Calculated properties

SiH3SiH2 adsorbed on Si-terminated tetragonal MoSi2(112) precovered with 4.0 N(CH3)2 per nm², lateral cell area: 1.24 nm² by rev-vdW-DF2 (remark: this method missed its lab check on clean surfaces) => formation energy (against SiH4(g) and H2(g)) -0.29 eV, change in adsorption energy from the clean surface (positive if weaker) 0.62 eV
amorphous InGaZnO4, O atom (bonded to 2 In and 2 Ga; 3.65 Å from the defect) at an O vacancy (charge +2; the missing O was bonded to 3 In and 1 Ga; nearest metals In at 2.1 Å, Ga at 2.3 Å, In at 2.5 Å, In at 3.0 Å and Ga at 3.3 Å) by r²SCAN (remark: not checked against measurements; a learned potential made the glass; includes a lasting rearrangement of the glass; without the cell's charged background, about 0.2 eV higher per unit of positive charge; with the core hole its sign may differ) => initial-state O 1s binding-energy shift (relative to its element's mean in the defect-free film) 0.26 eV, initial-state O 1s binding-energy shift (relative to the same atom without the defect) 0.07 eV
Ru(0001) surface with a 1/4 ML p(2×2) oxygen adlayer in hcp hollow sites, O atom (bonded to C, and to Ru of the surface) of intact adsorbed COS, coverage = 0.99/nm2 by PBEsol ΔSCF on r²SCAN+rVV10 geometries (remark: its lab check passed, but had no case like this; partly dissociated, with a bond stretched by over 18%; at best metastable, as a reacted form is lower) => core-level O 1s binding energy (from the Fermi level, calibrated to one measured line) 530.69 eV
gaseous HfHF⁺, doublet, cation of: fluorohydridohafnium by ωB97X-D3(BJ) => harmonic wavenumber (mode 1 of 3 in ascending order) 489 cm-1, harmonic wavenumber (mode 2 of 3 in ascending order) 753 cm-1, harmonic wavenumber (mode 3 of 3 in ascending order) 1903 cm-1
charge-compensated In-doped tetragonal ZrO2 (P42/nmc) with In on 6.25% of cation sites and vacancies on 1.56% of O sites, in-plane lattice fixed to the polar phase's (001) plane at 0% biaxial strain, most stable orientation of this phase, one Zr30In2O63 special quasirandom structure by r²SCAN (remark: not checked against measurements) => shortest edge of the pseudocubic cell 5.080 Å, middle edge of the pseudocubic cell 5.097 Å, longest edge of the pseudocubic cell 5.285 Å
gaseous SiMe(SiH3), name: methyl(silyl)silicon by r²SCAN-D4//ωB97X-D3(BJ) (remark: not checked against measurements) => vertical ionization energy 8.00 eV, adiabatic ionization energy 7.47 eV, vertical electron affinity 1.33 eV, adiabatic electron affinity 1.54 eV, anion vertical detachment energy 1.63 eV
Zn,O-codoped wurtzite GaN with 2.08% of the cation sites occupied by Zn and 2.08% of the anion sites by O, 0 GPa, Ga47ZnN47O quasirandom supercell, single configuration by LDA (remark: not checked against measurements) => static permittivity perpendicular to c (at fixed strain) 9.76, static permittivity along c (at fixed strain) 10.75
cubic Ru-Al compound RuAl [Pm-3m], Cu_Ru center by r²SCAN (remark: not checked against measurements) => solution energy (against bulk Cu and bulk Ru) 0.20 eV